We ran r2SCAN+rVV10 on KNaRuOsO6 [P6_3mc] and found that its bulk modulus B0 is 106 GPa.
When Pb6SiO8 [P6_3mc] is calculated with HSE, the theoretical energy band gap is 3.34 eV.
When Cs3LiAg2Si3Te9 [P2_13] (temperature: 300) is calculated with Boltzmann equation in PET-MAD, on a structure that the potential relaxed and DFT didn't, the isotropic average of the lattice thermal conductivity κl at room temperature from MLP-based BTE calculations is 0.16 W/mK, the phonon thermal conductivity in the direction of highest conductivity at room temperature from Boltzmann transport calculations with an ML potential is 0.16 W/mK, the Boltzmann-transport lattice thermal conductivity κl along the poorest-conducting direction at room temperature from a machine-learned force field is 0.16 W/mK, the ratio of maximum to minimum directional lattice thermal conductivity at room temperature from the Boltzmann transport equation with a machine learning interatomic potential is 1.00, the MLIP-BTE average κ_lat at room temperature with no isotope scattering is 0.16 W/mK and the phonon ⟨Γ/ω⟩ at room temperature (MLIP, BTE) is 6.02 %.
When TaC [P6_3/mmc] is calculated with r2SCAN, harmonic, the lowest zone-center optical phonon frequency from r2SCAN (imaginary modes shown as negative) is 65 1/cm, the highest Γ-point phonon frequency without LO-TO splitting (r2SCAN) is 733 1/cm, the minimum r2SCAN phonon frequency at cell-doubling zone-boundary points (negative if imaginary) is 53 1/cm, the r²SCAN minimum phonon frequency (negative if imaginary, otherwise set to 0) is 0 1/cm, the r²SCAN maximum phonon frequency ω_max is 733 1/cm and the first moment of the normalized r2SCAN phonon density of states is 389 1/cm.
When SrZn2Al2Ge2 [P-3m1] is calculated with r²SCAN, the bulk modulus B0 is 55 GPa.
When PtSiS [P2_13] is calculated with HSE06 with spin-orbit coupling where it matters, at 300 K, the conduction-band DOS effective mass from HSE06 is 6.17 m_e.
When wurtzite MgS is calculated with r2SCAN+rVV10, the shear modulus of elasticity is 20 GPa and the Young's modulus (Y) is 55 GPa.
When Cr2S3 [R-3c] (temperature: 300) is calculated with r²SCAN (remark: without scattering by spins), the r2SCAN Boltzmann-transport lattice thermal conductivity κl along the best-conducting direction at room temperature is 29.43 W/mK, the mean κ_lat at room temperature with no phonon–isotope scattering (r2SCAN phonon BTE) is 25.43 W/mK, the κL along a at room temperature (BTE, r2SCAN) is 22.42 W/mK, the lattice thermal cond. κ_latt ∥ b (T = 300 K, r2SCAN, Boltzmann eq.) is 22.42 W/mK and the c-axis phonon thermal conductivity κph at room temperature (Boltzmann transport equation, r²SCAN meta-GGA) is 29.43 W/mK. Experimentally, Cr2S3 (phase not stated) has a thermal conductivity of 2.43 W/(m K).